Formula  System  Functional  Remark  O 1s binding energy shift in the initial-state approximation, relative to the O mean in the pristine film [eV]  Initial-state contribution to the O 1s binding energy shift, referenced to the same atom with no defect present [eV]
InGaZnO4 in a low-density amorphous state at 4.75 g/cm³  O atom (neighbours Zn at 1.84 Å (which has 4 O), Ga at 1.92 Å (4 O), In at 2.08 Å (5 O); 3.6 Å from the defect) at interstitial H (charge -1; as H on metal; nearest metals Ga at 1.7 Å, In at 2.0 Å, In at 2.4 Å, In at 3.2 Å and Ga at 3.4 Å)  r²SCAN  not checked against measurements; a learned potential made the glass; usually not the lowest form at this charge; without the cell's charged background, about 0.2 eV higher per unit of positive charge; with the core hole its sign may differ  -0.40  -0.63